Calculated properties

* RuCoSi4 (C2/m): MACE-MPA-0 (machine-learned potential) lowest ω_opt(Γ) (< 0 if imaginary) 98.06 cm^-1
* NaLiGa₈(010) slab (C2/m), 8.4 Å thick: PBEsol work function Φ 3.93 eV
* SnSSe (P3m1), sheet, 1 layer: MACE-MPA-0+D3(BJ) (machine-learned potential) cleaving energy 0.39 J/m^2
* Mo, Ni on a lattice site, 1 out of 32: LDA density of states N(E) averaged over approximately EF ± 0.4 eV 0.734 states/eV per atom
* HfSnSe4 (P2/m), sheet, 1 layer: PBE+D3(BJ) density of states N(E) averaged over approximately EF ± 0.2 eV 0.197 states/eV per atom
* Cu2SnS3 (Cc), (010) surface, 17.1 Å film: PBEsol mean distance to the closest neighbouring atom 2.287 Å, film thickness (nucleus to nucleus) 15.65 Å, shortest nearest-neighbor distance 2.201 Å
* LiAlC (F-43m): r2SCAN+D3(BJ) V/N 9.7 Å^3/atom
* Ge₅CP₆, freestanding sheet: PBE CBM depth below vacuum 4.78 eV
* In₃Sr(0001) slab (P6₃/mmc), 10.0 Å thick: PBE+D3(BJ) work function Φ 3.09 eV
* Cu2TiCr3S8 (R-3m): SevenNet-0 (machine-learned potential) heat of formation -0.80 eV per atom
* rutile MgF₂ (P4₂/mnm): PBEsol (remark: doubtful: it includes the strain energy of another functional's geometry) heat of formation -3.54 eV per atom [expt.: formation enthalpy -1124.2 kJ/mol (sellaite, 298.15 K)]
* TiMoSe₄ (P-6m2), As-for-Se substitution (next to 3 Mo), As doping level: 25%: r2SCAN+rVV10 density of states N(E) averaged over approximately EF ± 0.4 eV 0.545 states/eV per atom
* PtAu(11-20) slab (P-6m2), 5.6 Å thick: WC (remark: doubtful: it includes the strain energy of another functional's geometry) surface energy per unit area 1.86 J/m^2
* CrB-type CaSi: PW91 (remark: doubtful) average electron speed at the Fermi level 3.458 10⁵ m/s
* PdTaNbSe₆ (Cm): PBE density of states N(E) averaged over approximately EF ± 0.2 eV 0.185 states/eV per atom
* TaN(10-10) slab (P6₃/mmc), 10.2 Å thick: PBEsol mean distance to the closest neighbouring atom 2.152 Å, film thickness (nucleus to nucleus) 8.968 Å, shortest nearest-neighbor distance 2.119 Å
* Ir₂P (Fm-3m): RPBE density of states N(E) averaged over approximately EF ± 0.4 eV 0.335 states/eV per atom
* BiSbTe₃ (R3m), freestanding sheet, 3 ML: HSE06@PBE calculated VBM–CBM gap 0.56 eV
* Sn₂GeSi(11-20) slab (R3m), 4.3-Å-thick slab passivated with hydrogen: PBE CBM depth below vacuum 3.33 eV
* SrSnPb₂ (P4/mmm): SCAN (remark: doubtful) density of states N(E) averaged over approximately EF ± 0.4 eV 0.479 states/eV per atom
* Hf₂Al₃NbC₆ (C2): BLYP density of states N(E) averaged over approximately EF ± 0.4 eV 0.416 states/eV per atom
* ZnAlCrS4 (Imma): PBEsol calculated VBM–CBM gap 0.71 eV
* In₂AlPAs₂(010) slab (Cm), 4.1 Å thick: HSE06@PBE CBM depth below vacuum 3.39 eV
* NaLiLa₂Ti₄O₁₂ (I4/mmm): MACE-MPA-0 (machine-learned potential) highest Γ-point phonon frequency of the simulation cell 827.1 cm^-1